Computed values

We ran DFT (r2SCAN) on BeCd4SeS4 in P1, triclinic and found that its electron effective mass is 0.18 electron masses.